{"formula": "MgO", "case": "Sc on the Mg site paired with H at an interstitial site, charge +1, spin 1/2, about C3v symmetry, nucleus: Mg with 6 O at 2.08 to 2.11 Å, 3.38 Å from the atom with the most spin, mean of 3 alike", "xc": "DFT-HSE06", "remark": "this charge is never the stable one; the isotropic part lacks core polarization", "²⁵Mg Fermi contact term a_iso [MHz]": -0.62, "b(²⁵Mg) = (A∥ − a)/2 [MHz]": -0.20}